Calculated properties

Al–O bond cleavage in Al(OH)2(H2O)-OAl(OH)2(H2O) (a cluster model of Al2O3) by HBr in aqueous solution, with 3 extra explicit solvent waters and 1 molar etchant (already assembled), an alternative to the lowest-lying pathway found, new ligand first attaches to the metal center; ωB97M-V/C-PCM//B3LYP-D4 (remark: this method missed its lab check; the vibrations don't confirm a saddle; the metal has fewer neighbors than in many solids, so may react far more easily than its film; the metal may hold too few waters; ωB97M-V's barriers on metals are below measured ones; forms with a further bridge, which can be much lower, were left out); Gibbs energy barrier at 25 °C (largest rise from the reactants or any minimum reached first): 71.4 kJ/mol
the aqueous cleavage of the Si-N bond of Si(NH2)2(OH)-NHSiH3 (a cluster model of silicon nitride) by water (helped by HF), 3 further explicit waters, etchant at 1 mol/L, associative path; ωB97M-V/SMD//B3LYP-D4 (remark: this method missed its lab check; probably overstates the barrier, as another protonated group would leave first; ωB97M-V's Si-N barriers are far below those from measured etch rates); Gibbs energy barrier at 25 °C (largest rise from the reactants or any minimum reached first, even off the path): 75.7 kJ/mol; log10 of the Eyring rate per bond in s⁻¹ (25 °C, 1 mol/L of etchant): -0.5
aqueous oxidation of the Si-Si bond of SiH(OH)2-SiH3 (a silicon cluster model) by peracetic acid with HF, 3 additional explicit waters, 1 M preassociated etchant, alternative (not the lowest) path, multistep oxidation; LC-ωPBE-D3(BJ)/SMD//B3LYP-D4 (remark: this method missed its lab check); Gibbs energy barrier at 25 °C (largest rise from the reactants or any minimum reached first): 89.9 kJ/mol
the aqueous cleavage of the Sc-N bond of ScF2(H2O)-NHSc(OH)2(H2O) (a cluster model of ScN) by H3PO4, 3 further explicit waters, etchant at 1 mol/L, an alternative to the lowest path found, a path on which the metal first binds the new group; LC-ωPBE-D3(BJ)/SMD//B3LYP-D4 (remark: this method missed its lab check; the metal has fewer neighbors than in many solids, so may react far more easily than its film; the metal may hold too few waters; ωB97M-V's barriers on metals are below measured ones; forms with a further bridge, which can be much lower, were left out); Gibbs energy barrier at 25 °C (largest rise from the reactants or any minimum reached first): 62.9 kJ/mol
Si-Si bond of SiF-Si at a corner of an H-terminated ten-atom silicon cluster (a (111) surface model), oxidized by H2O2 in the presence of NH3 in water, nonconcerted oxidation, 3 additional explicit H₂O, 1 M preformed etchant complex; LC-ωPBE-D3(BJ)/SMD//B3LYP-D4 (remark: this method missed its lab check); Gibbs energy barrier at 25 °C (largest rise from the reactants or any minimum reached first): 55.4 kJ/mol; log10 of the Eyring rate per bond in s⁻¹ (25 °C, 1 mol/L of preassociated etchant): 3.1
oxidation of the Si–H bond in the silicon cluster model Si(SiH3)2(OH)–H by ClO⁻ in aqueous solution, 3 more waters included explicitly, 1 mol dm⁻³ etchant, oxidation proceeds stepwise; DLPNO-CCSD(T)/CBS//B3LYP-D4 plus ωB97M-V/SMD solvation (remark: this method missed its lab check; only the oxidant's O transfer was searched, and its Cl transfer may be much faster); Gibbs energy barrier at 25 °C (largest rise from the reactants or any minimum reached first): 65.6 kJ/mol; log10 of the Eyring rate per bond in s⁻¹ (25 °C, 1 mol/L of etchant): 1.3
Zr–O bond cleavage in the zirconium silicate cluster model Zr(OH)3–OSi(OH)3 by HF with H3O⁺ in aqueous solution, 1 M pre-complexed etchant, +3 explicit H2O, new metal-ligand bond forms first; ωB97M-V/C-PCM//B3LYP-D4 (remark: this method missed its lab check; the metal has fewer neighbors than in many solids, so may react far more easily than its film; the metal may hold too few waters; ωB97M-V's barriers on metals are below measured ones; forms with a further bridge, which can be much lower, were left out); Gibbs energy barrier at 25 °C (largest rise from the reactants or any minimum reached first): 64.5 kJ/mol; log10 of the Eyring rate per bond in s⁻¹ (25 °C, 1 mol/L of preassociated etchant): 1.5
the aqueous cleavage of the Si-Si bond of SiF3-SiH2F (a cluster model of silicon) by HF, 3 further explicit waters, etchant at 1 mol/L, associative path; r2SCAN-D4/SMD//B3LYP-D4 (remark: this method missed its lab check); Gibbs energy barrier at 25 °C (largest rise from the reactants or any minimum reached first, even off the path): 95.4 kJ/mol; log10 of the Eyring rate per bond in s⁻¹ (25 °C, 1 mol/L of etchant): -3.9
Si-Si bond cleavage in Si(OH)3-SiF3 (a cluster model of silicon) by HF in aqueous solution, 3 additional explicit water molecules, 1 M etchant, associative mechanism; LC-ωPBE-D3(BJ)/SMD//B3LYP-D4 (remark: this method missed its lab check); Gibbs energy barrier at 25 °C (largest rise from the reactants or any minimum reached first): 53.4 kJ/mol; log10 of the Eyring rate per bond in s⁻¹ (25 °C, 1 mol/L of etchant): 3.4
peracetic acid oxidation of the Ge–Ge bond of the Ge model cluster Ge(GeH3)2(OH)–GeH3 in water, one-step oxidation pathway at c_etchant = 1 M, model with 3 additional explicit H₂O; LC-ωPBE-D3(BJ)/SMD//B3LYP-D4 (remark: this method missed its lab check; ωB97M-V's barriers for Ge and SiGe are far above those from measured etch rates); Gibbs energy barrier at 25 °C (largest rise from the reactants or any minimum reached first): 140.2 kJ/mol; log10 of the Eyring rate per bond in s⁻¹ (25 °C, 1 mol/L of etchant): -11.8
Si–N bond-breaking reaction between HF and Si(OH)3-NHSiH3 (silicon nitride in the cluster approximation) under aqueous conditions, 4 additional explicit water molecules, 1 M etchant, associative mechanism; PBE0-D3(BJ)/SMD//B3LYP-D4 (remark: this method missed its lab check; ωB97M-V's Si-N barriers are far below those from measured etch rates); Gibbs energy barrier at 25 °C (largest rise from the reactants or any minimum reached first): 55.2 kJ/mol; log10 of the Eyring rate per bond in s⁻¹ (25 °C, 1 mol/L of etchant): 3.1
Si–N bond cleavage in the silicon nitride cluster model Si(NHSiH3)(NH2)2-NH2 by two HF molecules in aqueous solution, explicit solvation by 3 extra waters, 1 molar etchant in preassociated form, associative channel; ωB97M-V/SMD//B3LYP-D4 (remark: this method missed its lab check; ωB97M-V's Si-N barriers are far below those from measured etch rates); Gibbs energy barrier at 25 °C (largest rise from the reactants or any minimum reached first, even off the path): 42.6 kJ/mol; log10 of the Eyring rate per bond in s⁻¹ (25 °C, 1 mol/L of preassociated etchant): 5.3